Calculated properties

bare Cu(111) versus hydroxylated monoclinic ZrO2(-111), with 4.5 bridging OH per nm², initial uptake of HfCl4 after the inhibitor trimethoxy(propyl)silane (100 Pa; a layer with a one-molecule gap in each cell wherever it stays), precursor at 10 Pa / transition-state theory on optB88-vdW//r2SCAN+rVV10 (no better than guessing on published processes) (remark: r2SCAN+rVV10 missed its lab check on sticking probabilities; first steps on ideal surfaces, not a film's selectivity; the limits are for a further step that takes 1 s or no time; this approach missed its lab check on selectivity; uptake on ZrO2 is rough) / lower limit of log10 of the uptake rate on Cu(111) over that on ZrO2 (150 °C): -8.1 / lower limit of log10 of the uptake rate on Cu(111) over that on ZrO2 (250 °C): -9.6 / lower limit of log10 of the uptake rate on Cu(111) over that on ZrO2 (350 °C): -10.6 / upper limit of log10 of the uptake rate on Cu(111) over that on ZrO2 (150 °C): 0.0 / upper limit of log10 of the uptake rate on Cu(111) over that on ZrO2 (250 °C): 0.0 / upper limit of log10 of the uptake rate on Cu(111) over that on ZrO2 (350 °C): 0.0